Calculated properties

PET-MAD-S 1.6 (machine-learned potential) predicts that BiGa2Rh4SbV4 [I-4, #82] has a formation energy from the elements of -0.3 eV/atom.

GGA-PBEsol gives GaMoRh6 [P4/mmm, #123] a resistivity ρ at 300 K of 14 micro-ohm cm.

r²SCAN gives HgSe3Zn2 [Imm2, #44] a computed minimum direct band gap of 0.790 eV.

GGA-PBEsol predicts that F2LaTe2Y [P2/m, #10] has a mh* (harmonic average over directions) of 0.377 m0, a polycrystalline shear modulus in the Voigt-Reuss-Hill approximation of 16.45 GPa, an isotropic Young's modulus in the Voigt–Reuss–Hill (VRH) scheme of 44.90 GPa, a highest Γ-point phonon frequency of the simulation cell of 412.7 cm^-1, a Poisson's ratio (Voigt–Reuss–Hill average) of 0.365 and an isotropic aggregate VP of 3.703 km/s.

GGA-PBEsol predicts that O8SiSn6 [F-43m, #216] (at 10 GPa) has a frequency of the lowest Γ-point optical mode (negative values denote imaginary frequencies) of -97.96 cm^-1.

OFR2 gives NiPtTa3 [Fmm2, #42] (remark: doubtful: it includes the strain energy of another functional's geometry) a mixing enthalpy with respect to I4/mmm Ta3Ni2 and I4/mmm Ta3Pt2 of -11.42 meV atom⁻¹.

r²SCAN gives CuGe2PdSc [I-4m2, #119] (-3.6% biaxial strain in the (001) plane) a frequency of the lowest Γ-point optical mode (negative values denote imaginary frequencies) of 91.82 cm^-1.

GFN1-xTB (tight binding) predicts that BeSe [P4_2/mnm, #136] (+2% uniaxial strain along [001]) has a frequency of the lowest Γ-point optical mode (negative values denote imaginary frequencies) of 56.33 cm^-1.

HSE06 predicts that ordered In0.4Al0.6P0.8As0.2 [R3m, #160] (on the lattice of In2Ga3P4As) has a computed minimum direct band gap of 1.776 eV.

r²SCAN predicts that NbO5V [Ama2, #40] (+2.4% biaxial strain in the (001) plane) has a computed minimum direct band gap of 2.426 eV.

PBE0+SOC predicts that HIN2Sr4 [R-3m, #166] has a bulk elastic modulus of 44 GPa.

M11 predicts that Br4CaCl2Li2Mg [P1, #1] has a computed energy band gap of 10.7 eV.

MACE-MPA-0 (machine-learned potential) predicts that Fe3Mn [Pm-3m, #221] has a frequency of the lowest Γ-point optical mode (negative values denote imaginary frequencies) of 131.2 cm^-1.

mBJ gives Ge2SSe2Sn [I4mm, #107] a computed energy band gap of 0.6 eV.

HSE06 predicts that ordered In0.5Al0.5N [R-3m, #166] (at 10 GPa) has a computed energy band gap of 3.5 eV. When In0.5Al0.5N (alloy, wurtzite, P63mc) is measured, the optical gap is 2.56 eV (film, sputtered on sapphire, degenerate n-type 10^20-10^21 cm-3, Burstein-Moss shifted).

rVV10 gives GaInS3 [Cmc2_1, #36] (-0.75% biaxial strain in the (010) plane) a volume per atom of 23 Å³ per atom.

r2SCAN+rVV10 predicts that MnNi5 [Cmmm, #65] has a volume per atom of 11 Å³ per atom.

SevenNet-l3i5 (machine-learned potential) predicts that BCo2SiY [I4mm, #107] has a volume per atom of 13 Å³ per atom.

HSE06 predicts that AuEuGe [P-6m2, #187] has a net spin moment of 2.3 μ_B/atom.

PET-OMat-S (machine-learned potential) predicts that AuBaIn2Si [I4mm, #107] has a bulk elastic modulus of 50 GPa.

PBEsol+SOC gives ordered CoAlSi0.75Ge0.25 [I4mm, #107] (remark: doubtful: it includes the strain energy of another functional's geometry) a mixing enthalpy with respect to P4/nmm CoAlGe and P4/nmm CoAlSi of 2.163 meV atom⁻¹.

r²SCAN gives Mo9Ti2V [Immm, #71] a formation energy from the elements of -0.1 eV/atom.

vdW-DF-C09 gives Y2Zr2PbSb [Imma] a mean density of states in a window of roughly ±0.4 eV centred on EF of 0.836 states/eV per atom.

GGA-PBEsol predicts that MoP2 [C2/m, #12] (at 12 GPa) (remark: without LO-TO splitting) has a maximum zone-center phonon frequency (no LO-TO splitting) of 530 cm^-1.

r2SCAN+D4 predicts that GaInSb3Tl [Cc, #9] has a volume per atom of 33 Å³ per atom.

r²SCAN predicts that Ag3Ga2InS6 [C2/m, #12] has a ρ of 4.942 g/cc, a mean nearest-neighbor separation of 2.390 Å, a unit-cell parameter a of 6.367 Å, a unit cell dimension b of 11.03 Å, a cell parameter along the c axis of 7.673 Å and a β (conventional cell) of 106.1 degrees.

vdW-DF-C09 predicts that Ga2Pd3 [I4/mmm, #139] (remark: doubtful: it includes the strain energy of another functional's geometry) has a formation energy from the elements of -0.6 eV/atom.

Stillinger-Weber (force field) predicts that HgCd4Se2Te3 [R3m] has a c44 of 19.69 GPa, a Poisson's ratio (Voigt–Reuss–Hill average) of 0.298, an isotropic aggregate VP of 3.458 km/s, a vt (polycrystal) of 1.856 km/s and a Debye characteristic temperature from elastic data of 195.7 K.

GGA-PBEsol gives GdMnFeSi2 [I-4m2] a unit-cell parameter a of 3.859 Å, a cell parameter along the c axis of 10.07 Å, a ρ of 7.177 g/cc, a mean nearest-neighbor separation of 2.448 Å and an average nearest-neighbor distance around Gd (CN = 16) of 3.087 Å.

GGA-PBEsol gives AgTeF6 [Fm-3m] (+0.8% biaxial strain in the (111) plane) a mean density of states in a window of roughly ±0.2 eV centred on EF of 0.162 states/eV per atom, an energy difference ΔE with respect to the unstrained lattice of 0.183 meV atom⁻¹ and a mean in-plane normal stress in the tension-positive convention of 0.188 GPa.

r²SCAN gives O4SiZn2 [I-42m, #121] (-0.5% uniaxial strain along [001]) a mean lateral strain ε_lat of 0.212 %.

RPA@r2SCAN gives CuFSSr [P4/nmm, #129] a formation energy from the elements of -2.3 eV/atom.